Computed values

r2SCAN+rVV10 gives PdHgS2 [P2_1/c] a calculated Eg of 0.84 eV.